DFT results

Calculations on wurtzite AlN with Mg on 4.17% of the cation sites and Hf on 4.17% of the cation sites (stress-free, one quasi-random Al44Mg2Hf2N48 cell, single domain) with r2SCAN+rVV10 (remark: not checked against measurements) yield an e33 of 1.70 C m⁻², an e31 of -0.63 C m⁻², an e15 of -0.31 C m⁻² and a thin-film piezoelectric stress constant e31,f (clamped) of -1.20 C m⁻².
Calculations on wurtzite Al0.67Sc0.33N alloyed with Ga at 16.7% of the cation sites (single-domain (0001) epitaxial film, -2% biaxial strain, alloy modeled by one Al24Sc16Ga8N48 SQS) with r2SCAN+rVV10 (remark: not checked against measurements) yield an e33 of 1.63 C m⁻², an e31 of -0.75 C m⁻², an e15 of -0.40 C m⁻² and a thin-film piezoelectric stress constant e31,f (clamped) of -1.57 C m⁻².
Calculations on wurtzite AlN with substitutional Zn on 18.8% of cations, charge-compensated by N vacancies on 6.25% of the N sublattice (zero stress, single Al39Zn9N45 SQS, monodomain state) with r2SCAN meta-GGA (remark: not checked against measurements) yield an e33 of 1.35 C m⁻², an e31 of -0.48 C m⁻², an e15 of -0.28 C m⁻² and a thin-film piezoelectric stress constant e31,f (clamped) of -0.91 C m⁻².
Calculations on polar orthorhombic (Pca21) ZrO2 with Ge on 6.25% of the cation sites ((111) film at -2% biaxial strain, one quasi-random Zr30Ge2O64 cell, single domain, axis 1 the long one and 3 along the polarization as counted from fluorite) with DFT (PBEsol) (remark: not checked against measurements) yield an e33 of -2.85 C m⁻², an e31 of -2.22 C m⁻², an e32 of -3.00 C m⁻², an e15 of -0.32 C m⁻² and an e24 of 1.10 C m⁻².
Calculations on polar orthorhombic (Pca21) Hf0.5Zr0.5O2 ((101) film at -1% biaxial strain, one quasi-random Hf16Zr16O64 cell, single domain, axis 1 the long one and 3 along the polarization as counted from fluorite) with DFT-LDA (remark: not checked against measurements) yield an e33 of -1.76 C m⁻², an e31 of -1.16 C m⁻², an e32 of -1.67 C m⁻², an e15 of -0.17 C m⁻² and an e24 of 0.72 C m⁻².
Calculations on wurtzite AlN alloyed with Zn and Hf at 4.17% and 4.17% of the cation sites, respectively (zero stress, single Al44Zn2Hf2N48 SQS, monodomain state) with r2SCAN meta-GGA (remark: not checked against measurements) yield an e33 of 1.58 C m⁻², an e31 of -0.59 C m⁻², an e15 of -0.30 C m⁻² and a thin-film piezoelectric stress constant e31,f (clamped) of -1.09 C m⁻².
Calculations on wurtzite AlN with B on 16.7% of the cation sites and Y on 16.7% of the cation sites (stress-free, one quasi-random Al32B8Y8N48 cell, single domain) with r2SCAN+rVV10 (remark: not checked against measurements) yield an e33 of 1.82 C m⁻², an e31 of -0.49 C m⁻², an e15 of -0.38 C m⁻² and a thin-film piezoelectric stress constant e31,f (clamped) of -1.20 C m⁻².
With r2SCAN+rVV10, we obtain for wurtzite ZnO with Mg on 16.7% of the cation sites ((0001) film at -3% biaxial strain, one quasi-random Zn40Mg8O48 cell, single domain) (remark: not checked against measurements) an e33 of 1.01 C m⁻², an e31 of -0.82 C m⁻², an e15 of -0.65 C m⁻² and a thin-film piezoelectric stress constant e31,f (clamped) of -1.27 C m⁻².
With r2SCAN meta-GGA, we obtain for polar orthorhombic (Pca21) HfO2 with Al on 12.5% of the cation sites and compensating vacancies on 3.12% of the O sites ((001)-oriented film, ε = 0% (biaxial), one Hf28Al4O62 special quasirandom structure, monodomain, x1 along the long cell axis, x3 along P referenced to fluorite) (remark: not checked against measurements; a more distorted form of the stress-free polar phase is lower) an e33 of -2.39 C m⁻², an e31 of -2.37 C m⁻², an e32 of -1.35 C m⁻², an e15 of -0.08 C m⁻² and an e24 of 0.46 C m⁻².
With DFT (PBEsol), we obtain for polar orthorhombic (Pca21) ZrO2 with Ba on 3.12% of the cation sites and compensating vacancies on 1.56% of the O sites ((111)-oriented film, ε = 0% (biaxial), one Zr31BaO63 special quasirandom structure, monodomain, x1 along the long cell axis, x3 along P referenced to fluorite) (remark: not checked against measurements) an e33 of -1.56 C m⁻², an e31 of -1.52 C m⁻², an e32 of -1.95 C m⁻², an e15 of -0.26 C m⁻² and an e24 of 0.68 C m⁻².
Calculations on wurtzite GaN with Sc on 41.7% of the cation sites, with the dopants filling whole columns along c (stress-free, Ga28Sc20N48 cell, single domain) with DFT-LDA (remark: not checked against measurements) yield an e33 of 2.05 C m⁻², an e31 of -0.59 C m⁻², an e15 of -0.27 C m⁻² and a thin-film piezoelectric stress constant e31,f (clamped) of -1.86 C m⁻².
Calculations on wurtzite AlN with Sc on 33.3% of the cation sites, with the dopants filling whole columns along c (stress-free, Al32Sc16N48 cell, single domain) with r2SCAN+rVV10 yield an e33 of 2.41 C m⁻², an e31 of -0.75 C m⁻², an e15 of -0.26 C m⁻² and a thin-film piezoelectric stress constant e31,f (clamped) of -2.15 C m⁻².
Calculations on polar orthorhombic (Pca21) ZrO2 with Gd on 6.25% of the cation sites and compensating vacancies on 1.56% of the O sites ((111)-oriented film, ε = 0% (biaxial), one Zr30Gd2O63 special quasirandom structure, monodomain, x1 along the long cell axis, x3 along P referenced to fluorite) with DFT-LDA (remark: not checked against measurements) yield an e33 of -1.08 C m⁻², an e31 of 0.44 C m⁻², an e32 of -1.48 C m⁻², an e15 of 0.09 C m⁻² and an e24 of 0.98 C m⁻².
Calculations on wurtzite AlN alloyed with Zn and Zr at 16.7% and 16.7% of the cation sites, respectively (zero stress, single Al32Zn8Zr8N48 SQS, monodomain state) with r2SCAN meta-GGA (remark: not checked against measurements) yield an e33 of 2.01 C m⁻², an e31 of -0.65 C m⁻², an e15 of -0.30 C m⁻² and a thin-film piezoelectric stress constant e31,f (clamped) of -1.56 C m⁻².
With DFT-LDA, we obtain for wurtzite AlN alloyed with B at 4.17% of the cation sites (single-domain (0001) epitaxial film, +1% biaxial strain, alloy modeled by one Al46B2N48 SQS) (remark: not checked against measurements) an e33 of 1.83 C m⁻², an e31 of -0.60 C m⁻², an e15 of -0.26 C m⁻² and a thin-film piezoelectric stress constant e31,f (clamped) of -1.19 C m⁻².
With r2SCAN+rVV10, we obtain for wurtzite Al0.83Sc0.17N with Lu on 8.33% of the cation sites (stress-free, one quasi-random Al36Sc8Lu4N48 cell, single domain) (remark: not checked against measurements) an e33 of 2.17 C m⁻², an e31 of -0.72 C m⁻², an e15 of -0.28 C m⁻² and a thin-film piezoelectric stress constant e31,f (clamped) of -1.84 C m⁻².